Calculated properties

crystal & system & theory & remark & adsorbate-induced vacuum level shift relative to the adsorbate-free surface [eV] \\
\hline
OH-terminated amorphous SiO2 (4.1 OH nm⁻²) & adsorbed product of the step O-H* + O-Zn(OH)* → (O)2Zn* + H2O (earlier: ZnMe2 binds at O-H and loses Me as CH4, then H2O replaces the grafted group's Me with OH, releasing CH4), θ = 0.69 nm⁻² & r2SCAN on r2SCAN+rVV10 geometries & one small patch, and a learned potential made the glass; the surface is metastable, as it has a lower form; the product may have lower forms & 0.19 \\
hydroxylated monoclinic ZrO2(-111), with 4.5 bridging OH per nm² & intact adsorbed HfI4, coverage 0.75 per nm² & r2SCAN on r2SCAN+rVV10 geometries & a bond of the surface opens & 1.40 \\
bare, unpassivated (110) InP & adsorbed product of the step ZnEt2 → ZnEt* + Et*, θ = 0.68 nm⁻² & r2SCAN on r2SCAN+rVV10 geometries & the product may have lower forms & -0.32 \\
(2×1)-reconstructed Si0.5Ge0.5(100) with each dimer atom capped by a single H & adsorbed product of the step Si-H* + GaMe3 → Si-GaMe2* + CH4, θ = 0.82 nm⁻² & r2SCAN on r2SCAN+rVV10 geometries & one random arrangement of the alloy; the product may have lower forms & -0.23 \\
pristine (-111) facet of m-HfO2 & intact adsorbed Si2H6, θ = 0.76 nm⁻² & r2SCAN on r2SCAN+rVV10 geometries & at best metastable, as a reacted form is lower & 0.20 \\
AlN(10-10), with one NH2 on each top Al and one H on each top N & intact adsorbed TiCl4, coverage 1.08 per nm² & r2SCAN on r2SCAN+rVV10 geometries & - & 2.02 \\
a-Si3N4 surface at coverages of 4.3 nm⁻² for NH2 and 4.3 nm⁻² for NH & intact adsorbed iPrOH, θ = 0.86 nm⁻² & r2SCAN on r2SCAN+rVV10 geometries & one small patch, and a learned potential made the glass; the surface is metastable, as it has a lower form & 0.04 \\
hydroxylated anatase TiO2(001) surface (4.7 terminal OH/nm²) & intact adsorbed TiCl4, θ = 0.78 nm⁻² & r2SCAN on r2SCAN+rVV10 geometries & the real surface's full reconstruction is left out; a bond of the surface opens & -0.04 \\
Si(100)-(2×1) with every dimer capped by one OH and one H, the OH groups aligned on one side of the row & intact adsorbed SiH2, θ = 0.85 nm⁻² & r2SCAN on r2SCAN+rVV10 geometries & the surface is metastable, as it has a lower form; at best metastable, as a reacted form is lower & 0.53 \\
OH-terminated bixbyite In2O3(111) with a bridging OH density of 3.4 nm⁻² & adsorbed product of the step OH* + NH3 → NH2* + H2O, θ = 0.56 nm⁻² & r2SCAN on r2SCAN+rVV10 geometries & the product may have lower forms & -0.02 \\
hydroxylated wurtzite ZnO(0001) (5.6 bridging OH/nm²) & adsorbed product of the step O-H* + In(acac)3 → O-In(acac)2* + Hacac, θ = 0.92 nm⁻² & r2SCAN on r2SCAN+rVV10 geometries & the slab has an unscreened polarization field; the product may have lower forms & 0.60 \\
(0001) face of hexagonal-phase La2O3 after hydroxylation, with OH at an areal density of 10.0 nm⁻² & reacted SiHCl3 (split into Cl2HSi (on O) and Cl (on La)), θ = 0.83 nm⁻² & r2SCAN on r2SCAN+rVV10 geometries & one of several forms of this termination; the surface is metastable, as it has a lower form; other products may be lower & 1.01 \\